Computed values

r²SCAN+D3(BJ) run on triclinic C6H2B2Cl2O4 in P-1 (remark: doubtful) finished: electron effective mass m* = 2.50 m_0
mTASK run on rhombohedral AgAu3Al4O8 in R-3m finished: electron effective mass m* = 0.64 m_0
DFT (PBEsol) run on triclinic RbLiH2Br2Cl2 in P1 (remark: doubtful: it relaxed to a cell whose proportions differ from the given one's by over 8%) finished: electron effective mass m* = 0.41 m_0
HSE06+D3(BJ) run on rhombohedral In2Ga2S3Se in R3m (remark: doubtful) finished: electron effective mass m* = 0.17 m_0
TPSS run on tetragonal lanthanum vanadate in I41/amd, -1% uniaxial deformation along [100] finished: electron effective mass m* = 1.23 m_0
rVV10 run on triclinic C3H5N9 in P-1, biaxially strained by -1.5% in the (001) plane finished: electron effective mass m* = 2.42 m_0
vdW-DF-cx run on trigonal Sr2MgH6 in P-3m1, +1% uniaxial deformation along [11-20] (remark: doubtful) finished: electron effective mass m* = 0.41 m_0
TPSS run on PbSO3 in P21/m finished: electron effective mass m* = 0.64 m_0
TASK run on rhombohedral BeZn3Te3S in R3m finished: electron effective mass m* = 0.28 m_0
DFT (PBEsol) run on orthorhombic In5As3S3 in Pmm2 (remark: doubtful: the gap is so narrow that the bands may be inverted) finished: electron effective mass m* = 0.06 m_0
r²SCAN+D3(BJ) run on monoclinic HfZrSeO5 in Pm, -0.5% uniaxial deformation along [010] finished: electron effective mass m* = 0.55 m_0
DFT (r2SCAN) run on monoclinic Zn4Sn3SiP8 in C2, biaxially strained by +2.4% in the (001) plane (remark: doubtful) finished: electron effective mass m* = 0.25 m_0
TM run on hexagonal RbTlSc2S4 in P-6m2 finished: electron effective mass m* = 0.78 m_0
rVV10 run on triclinic C6H6In2I2Se4 in P-1, at a pressure of 1 GPa finished: electron effective mass m* = 0.60 m_0
DFT (PBEsol) run on monoclinic BaSrZr2As4O16 in C2/m (remark: doubtful) finished: electron effective mass m* = 0.89 m_0
DFT-LDA run on tetragonal CsRbWO4 in I-4, using the CsRbOsO4 cell parameters finished: electron effective mass m* = 0.62 m_0
rMS-RPBEl run on tetragonal Y3Ta2N5O2 in I4/mmm, at a pressure of 10 GPa finished: electron effective mass m* = 0.13 m_0
hybrid DFT (HSE06) run on monoclinic MgBeMn2Te4 in Cm finished: electron effective mass m* = 0.70 m_0
DFT-LDA run on triclinic C7H10O5 in P1 (remark: doubtful) finished: electron effective mass m* = 5.21 m_0
DFT (PBEsol) run on monoclinic SrAuO2 in C2/m, -1.5% uniaxial deformation along [010] finished: electron effective mass m* = 0.48 m_0
SCAN run on rocksalt cesium fluoride finished: electron effective mass m* = 0.41 m_0
DFT (PBEsol) run on monoclinic GaFeTa2O8 in Cm (remark: doubtful) finished: electron effective mass m* = 5.72 m_0
rVV10 run on triclinic CH8N4O4Te in P-1, +2% biaxial (100) strain at constant perpendicular cell length finished: electron effective mass m* = 1.04 m_0
MN15-L run on cubic Ti4IrRh3As4 in P-43m, using the Hf4IrRh3As4 cell parameters finished: electron effective mass m* = 2.55 m_0